{"formula": "monoclinic Fe4CoPt2Ni", "sg": "No. 8", "xc": "LDA", "DOS near EF (about ±0.4 eV) [states/eV per atom]": 0.978, "spin polarization near EF [%]": -25.95, "maximum local spin moment [Bohr magnetons]": 2.689}
{"formula": "TiCu2Al", "sg": "P4mm", "xc": "PET-OMAD-S (machine-learned potential)", "Voigt–Reuss–Hill shear modulus [GPa]": 35.85, "Hill Young's modulus EH [GPa]": 98.30, "elastic constant C11 [GPa]": 151.0, "elastic constant C12 [GPa]": 104.2, "elastic constant C13 [GPa]": 125.5, "elastic constant C33 [GPa]": 131.9}